Calculated properties

indium(II) selenide (I41/a) by r2SCAN+rVV10 → net magnetization 0.00 μ_B/atom
LiSc2Cr3O6(CO3)2 (P-1) by HSE06 hybrid DFT → calculated minimum direct energy gap 4.62 eV